Calculated properties

[DFT (r2SCAN)] Na4Pu3RhS8 in R-3m: electron density of states mass = 0.79 m_e, effective density of conduction states at 300 K = 1.8e+19 per cm³, distance to the next conduction band of its spin = 0.92 eV, distance to the conduction bottom of the other spin = 0.10 eV, hole density of states mass = 21 m_e, effective density of valence states at 300 K = 2.4e+21 per cm³
[DFT (r2SCAN)] RaSi(PO4)2 in C2/m: electron density of states mass = 0.48 m_e, effective density of conduction states at 300 K = 8.4e+18 per cm³, distance to the next conduction band = 1.86 eV, hole mass = 2.4 m_e, hole density of states mass = 3.7 m_e, effective density of valence states at 300 K = 1.8e+20 per cm³
[r²SCAN+U+rVV10] Fr2I5Ni in I4mm: electron density of states mass = 1.8 m_e, effective density of conduction states at 300 K = 6e+19 per cm³, distance to the next conduction band of its spin = 3.98 eV, distance to the conduction bottom of the other spin = 1.15 eV, hole mass = 1.4 m_e, hole density of states mass = 1.9 m_e
[DFT (r2SCAN)] AgF6LiTi in P-31c: electron density of states mass = 20 m_e, effective density of conduction states at 300 K = 2.2e+21 per cm³, distance to the next conduction band = 0.00 eV, hole mass = 8.9 m_e, hole density of states mass = 14 m_e, effective density of valence states at 300 K = 1.3e+21 per cm³
[DFT (r2SCAN)] BaLaN4Tc in P2_1/m: electron density of states mass = 2.5 m_e, effective density of conduction states at 300 K = 9.6e+19 per cm³, distance to the next conduction band = 0.33 eV, hole mass = 6.5 m_e, hole density of states mass = 7.6 m_e, effective density of valence states at 300 K = 5.2e+20 per cm³
[DFT (r2SCAN)] AgBiGe2O6 in C2/c: electron density of states mass = 2.0 m_e, effective density of conduction states at 300 K = 7.2e+19 per cm³, distance to the next conduction band = 0.37 eV, hole mass = 3.6 m_e, hole density of states mass = 3.8 m_e, effective density of valence states at 300 K = 1.8e+20 per cm³
[r²SCAN+U] cobalt sulfate in I-4: electron density of states mass = 23 m_e, effective density of conduction states at 300 K = 2.8e+21 per cm³, distance to the next conduction band of its spin = 0.00 eV, hole mass = 3.8 m_e, hole density of states mass = 3.3 m_e, effective density of valence states at 300 K = 1.5e+20 per cm³
[DFT (r2SCAN)] Nd(HF)(BF4)2F in P21/m: electron density of states mass = 4.5 m_e, effective density of conduction states at 300 K = 2.4e+20 per cm³, distance to the next conduction band = 0.11 eV, hole mass = 5.6 m_e, hole density of states mass = 9.8 m_e, effective density of valence states at 300 K = 7.7e+20 per cm³